First-principles data

tetragonal VZn3 (P4/mmm, No. 123)
functional: r²SCAN
formation energy: -0.1 eV per atom